Simulation summary

SiH₂CH₃(ads) → SiHCH₃(ads) + H(ads) on clean Si-terminated ZrSi₂(021), axes c < a < b by rev-vdW-DF2 (remark: not checked against measurements) → ΔEr (each adsorbed species calculated separately) -0.29 eV
dissociation of adsorbed N₂H₄ into 2 adsorbed NH₂ on Mo(321) at an I precoverage of 6.3 nm⁻², 1.11 nm² surface supercell by r²SCAN+rVV10//rev-vdW-DF2 (remark: not checked against measurements) → ΔEr (each adsorbed species calculated separately) -2.98 eV
otherwise H-covered Si(001)-2×1, reaction AsHC(CH3)3* → AsH2* + CH2C(CH3)2(g) (β-hydride elimination; the group's β H atom goes to the As atom that bore the alkyl) at the two atoms of one dimer (Si-AsHC(CH3)3 and Si-H), 2.36 nm² cell by RPBE//r²SCAN+rVV10 (remark: not checked against measurements) → reaction energy to the separated products 0.20 eV, reaction energy to the adsorbed products, before desorption 0.31 eV, desorption energy of the volatile product -0.11 eV
elementary step AlH₂F* → AlHF* + H* at the Al/Ru-terminated (110) surface of RuAl by optB88-vdW//rev-vdW-DF2 (remark: this method puts whole depositions too far uphill) → ΔEr (each adsorbed species calculated separately) 0.05 eV